- Ba₄CuPdSi₆ (space group Fmm2): PBEsol bulk modulus B 61 GPa
- Zr₆SnBi₂ (space group P6̄2m): PET-OMat-S (machine-learned potential) (remark: without LO-TO splitting) top zone-centre optical mode 241 cm-1
- RaMgPH (space group P3m1): SCAN+rVV10 calculated smallest valence-to-conduction band gap at the same k-point 2.684 eV
- Y₃ZnGa₂ (space group I4/mmm), -3% isotropic strain within the (001) plane: vdW-DF-cx average DOS within approximately ±0.4 eV of the Fermi level 0.609 states/eV per atom
- AgLi2IrH6 (space group P-3m1), +0.5% biaxial strain in the (0001) plane: HSE06 calculated smallest valence-to-conduction band gap at the same k-point 3.840 eV
- Zr₂N₂BrI (space group Pmm2): PET-OMAD-S+D3(BJ) (machine-learned potential) volume 21.3 Å³/atom
- CsCaBi (space group P4/nmm), at a pressure of 3 GPa: r2SCAN bulk modulus B 30 GPa
- Mg₄S₂SeTe (space group P4̄m2): PBEsol bulk modulus B 49 GPa
- Rh8Ge (space group I4/mmm): r²SCAN+rVV10 average DOS within approximately ±0.2 eV of the Fermi level 1.413 states/eV per atom
- CuGa4MnSe8 (space group R3m): PET-OMat-S (machine-learned potential) volume 22.1 Å³/atom
- FePd2Co5 (space group I4/mmm), at 1.5 GPa: PBEsol lattice constant a 3.636 Å, crystallographic density D_x 10.10 g/cc, avg. NN distance r_NN 2.470 Å, average distance from the Co site to its 12 nearest neighbors 2.529 Å
- C12H14N4O2 (space group P21/c), at 3 GPa: LDA calculated VBM–CBM gap 3.00 eV
- HgCd₆Se₅Te₂ (space group R3m): WC (remark: doubtful: it includes the strain energy of another functional's geometry) formation energy per atom -0.44 eV per atom
- RhPdNi₂Ge₂ (space group P4mm), uniaxial strain ε = -0.75% along [100]: r2SCAN average DOS within approximately ±0.2 eV of the Fermi level 0.379 states/eV per atom, energy relative to the unstrained structure 0.278 meV/atom, axial stress under uniaxial loading (tensile positive) -0.791 GPa
- TlCu₃Se₂ (space group C2/m): r²SCAN+SOC calculated VBM–CBM gap 0.15 eV
- LaAgSb (space group P6₃/mmc), using the LaCuSb cell parameters: r2SCAN average DOS within approximately ±0.4 eV of the Fermi level 0.164 states/eV per atom
- NbV₅ (space group P3̄m1): SCAN average DOS within approximately ±0.2 eV of the Fermi level 1.585 states/eV per atom
- Au₃Ag₄Cu₂Bi₃ (space group P3m1): r²SCAN+D3(BJ) volume 20.1 Å³/atom
- Rb4Al5In (space group Imm2), +1% biaxial strain in the (001) plane: MACE-MPA-0 (machine-learned potential) energy relative to the unstrained structure 0.794 meV/atom, average in-plane stress (tensile positive) 0.374 GPa
- Ni3Ag6In2 (space group C2/m): HSE06 calculated VBM–CBM gap 0.00 eV
- RuPtP (space group F4̄3m), +0.5% isotropic strain within the (110) plane: PET-OMAD-S (machine-learned potential) energy relative to the unstrained structure 0.704 meV/atom, average in-plane stress (tensile positive) 1.556 GPa
- Ge3SiC2 (space group P1), at 5 GPa: rMS-RPBEl average DOS within approximately ±0.2 eV of the Fermi level 0.066 states/eV per atom
- Co₂Ga₂Se₅ (space group P3̄m1), using the Mn₂Ga₂Se₅ cell parameters: HSEsol total magnetic moment per atom 0.22 μB per atom
- Mo₃Cr₅ (space group P4/mmm): MACE-MPA-0 (machine-learned potential) formation energy per atom 0.08 eV per atom
- Cd₄Be₃S₆Se (space group R3m): r2SCAN harmonic mean of the directional hole effective masses 0.538 m0
- W₃GaC₂ (space group P6₃/mmc): PET-OMAD-S (machine-learned potential) (remark: without LO-TO splitting) top zone-centre optical mode 754 cm-1
- Au2MgZn (space group P4/mmm): r2SCAN crystallographic density D_x 12.18 g/cc, avg. NN distance r_NN 2.762 Å, lattice constant a 3.243 Å, cell length c 6.270 Å, average distance from the Mg site to its 12 nearest neighbors 2.937 Å
- FeSn2 (space group I4/mcm), -2.4% biaxial strain in the (001) plane: PBEsol total magnetic moment per atom 0.43 μB per atom
- rhombohedral BiFeO₃ (space group R3c): r²SCAN+rVV10 (remark: doubtful) harmonic mean of the directional hole effective masses 4.044 m0
- Ag₃CuS₂ (space group I4₁/a), -1.6% isotropic strain within the (001) plane: PBEsol (remark: doubtful: the result may have an error that comes from the set-up or the analysis) CBM effective mass 0.80 m0
- VMo₂NbO₈ (space group P2/m), +0.5% isotropic strain within the (100) plane: r2SCAN lattice constant a 4.797 Å, length of lattice vector b 2.812 Å, cell length c 9.692 Å, crystallographic density D_x 5.891 g/cc, avg. NN distance r_NN 1.960 Å, shortest O nearest-neighbour distance 1.921 Å
- Hf₄CoNi₃Ge₄ (space group I4̄2m), +1% isotropic strain within the (001) plane: r2SCAN volume 15.4 Å³/atom